First-principles data

r²SCAN run on trigonal InVSbF6 in P3 (remark: doubtful: it includes the strain energy of another functional's geometry) finished: formation energy = -2.44 eV per atom
WC run on tetragonal AgNiBa2N in P4/mmm finished: formation energy = -0.50 eV per atom
GGA-PBEsol run on rhombohedral Bi3Sc2Sb3S12 in R3 finished: formation energy = -0.70 eV per atom
HSE run on orthorhombic Ni4Mn in Immm (remark: doubtful: it relaxed to a cell whose proportions differ from the given one's by over 8%) finished: formation energy = -0.18 eV per atom